compound	symmetry	case	theory	density of states within about 0.4 eV of the Fermi level [states/eV per atom]	net spin moment of the cell [μB]	largest spin moment on one atom [μB]
TiRuO4	Cmmm	In_Ti, sublattice concentration 1/4	DFT (PBEsol)	0.558	0.000	0.000